First-principles data

crystal  space group  system  method  r2SCAN BTE lattice thermal conductivity along c at 300 K [W m-1 K-1]
BeTa2SiO8  I-4m2  temperature: 300  r2SCAN meta-GGA  12.55